First-principles data

compound; symmetry; case; theory; remark; result; lab value
SnSiC2; P63mc; -; PBE+rVV10L; -; "calculated largest energy gap near the Fermi level 1.073 eV; calculated HOMO-LUMO energy gap ΔE_HL 1.073 eV"; -
NbTaLi2O6; R3, No. 146; neutral V_O center (site 1 of 2), 40-atom supercell, referenced to the pure elements; PBEsol; doubtful: it includes the strain energy of another functional's geometry; formation enthalpy 6.34 eV; -
NiPd5(10-10) slab; P-3m1, No. 164; film thickness 9.6 Å; r²SCAN; doubtful: it includes the strain energy of another functional's geometry; γ_surf 1.76 J m⁻²; -
AlInSc3N5(010) slab; Imm2, No. 44; film thickness 4.5 Å; HSE06; -; calculated E_g (direct) 2.323 eV; -
ordered W0.125Mo0.875N; Cm, No. 8; neutral V_Mo center (site 3 of 5), 32-atom supercell, referenced to the pure elements; LDA; doubtful: it includes the strain energy of another functional's geometry; formation enthalpy 1.93 eV; -
CdHgSSe; R3m; neutral Hg vacancy, 28-atom cell; r²SCAN; -; "calculated largest energy gap near the Fermi level 0.523 eV; calculated HOMO-LUMO energy gap ΔE_HL 0.000 eV"; -
BiSbSe2Te; R3m; -; LDA; doubtful: the gap is so narrow that the bands may be inverted; average electron effective mass 0.11 m_0; -
CdBrI; P3m1; sheet, 4 layers; PBE+D3; doubtful; ionization potential 6.54 eV; -
Na2Se3; Cmc21, No. 36; -; r²SCAN+rVV10; -; V/N 24.0 Å³ per atom; -
Al2AsSb; R3m; (11-20) surface, 6.3 Å film; PBEsol; -; "average nearest-neighbour interatomic distance 2.507 Å; slab thickness d between the centres of the outermost atoms 4.921 Å; minimum interatomic distance 2.434 Å"; -
3C-GaP(110) slab; -; film thickness 7.7 Å; r²SCAN; -; EA 4.11 eV; electron affinity = 3.45 eV (single crystal, (110) face, cleaved surface, approximate preliminary value, photoemission)
W3TaTi2; P3m1, No. 156; -; LDA; -; mean density of states in a window of roughly ±0.2 eV centred on E_F 1.092 states/eV per atom; -
RuTaN(100) slab; P4/nmm, No. 129; film thickness 4.5 Å; PBE; -; γ_surf 2.68 J m⁻²; -
Sc2In2AlN5; C2/m; -; PET-OMat-S (machine-learned potential); -; formation energy -0.84 eV atom⁻¹; -
β-InSe; -; free-standing 2D crystal, 1L; PBE+D3(BJ); -; cleavage energy E_cl 0.30 J m⁻²; -
InMo3Te3; P63/m, No. 176; -; PET-OMAD-S (machine-learned potential); without LO-TO splitting; ω_max(Γ) 267 cm-1; -
GaAlNaKTe4; I222, No. 23; -; HSE06; -; calculated energy band gap 1.53 eV; -
AlAgRhRu(110) slab; F-43m, No. 216; film thickness 8.7 Å; PW91; -; mean density of states in a window of roughly ±0.2 eV centred on E_F 1.441 states/eV per atom; -
Zr3CN2(10-10) slab; P-3m1, No. 164; film thickness 8.5 Å; PET-MAD-S 1.6 (machine-learned potential); -; γ_surf 2.89 J m⁻²; -
InAlSb2; I-42d; neutral In vacancy, 32-atom cell; PBEsol; -; "average outward movement of the atoms coordinating the defect site -0.346 Å; maximum atomic displacement in the host lattice 0.360 Å"; -
CdI2-type HfS2; -; -; optB86b-vdW; -; reciprocal of the direction-averaged inverse hole effective mass 0.630 m_0; -
wurtzite AlAs(10-10) slab; P63mc, No. 186; film thickness 10.4 Å; HSE06; -; calculated energy band gap 2.26 eV; bulk AlAs (F-43m): band gap = 2.16 eV (298 K)
epsilon-Cu3Sn; Pmmn; (100) surface, 8.5 Å film; WC; -; mean density of states in a window of roughly ±0.2 eV centred on E_F 0.328 states/eV per atom; -
TiPtSe3Te; Cm; sheet, 4 layers; rev-vdW-DF2; -; mean density of states in a window of roughly ±0.2 eV centred on E_F 0.255 states/eV per atom; -
fluorite-type CoSi2(110) slab; Fm-3m, No. 225; film thickness 5.7 Å; PBEsol; -; workfunction 4.91 eV; CoSi2 (Fm-3m): work function = 4.4 eV (approximate mid-value of reported values)
cubic perovskite NbSrO3; Pm-3m, No. 221; -; optB86b-vdW; -; mean density of states in a window of roughly ±0.4 eV centred on E_F 0.248 states/eV per atom; -
MgZnO2; P3m1; (11-20) surface, 8.2 Å film; PBEsol; doubtful: it includes the strain energy of another functional's geometry; γ_surf 1.39 J m⁻²; -
ZrGe; Pnma; (100) surface, 3.5 Å film; PBEsol; -; workfunction 3.25 eV; -
GaIn2Sb3; P3m1, No. 156; neutral Cu_i center, 24-atom simulation cell; PBE; -; mean density of states in a window of roughly ±0.4 eV centred on E_F 0.104 states/eV per atom; -
Li(001) slab; Fm-3m, No. 225; film thickness 10.8 Å; revPBE; -; mean density of states in a window of roughly ±0.2 eV centred on E_F 0.501 states/eV per atom; -
Sn3GeS6Se2; C2/m, No. 12; -; LDA; -; "modulus of rigidity (Hill average) 28.41 GPa; isotropic Young's modulus in the Voigt–Reuss–Hill (VRH) scheme 70.67 GPa; mixing enthalpy with respect to R-3m Sn2S3Se and R-3m Ge2S3Se 8.590 meV atom⁻¹; Poisson's ratio (Hill) 0.244; longitudinal sound velocity v_l (polycrystalline) 4.162 km/s; S-wave velocity of the polycrystalline material 2.423 km/s"; -
In3As2Sb; P3m1; (11-20) surface, 4.4 Å film; LDA; -; EA 3.70 eV; -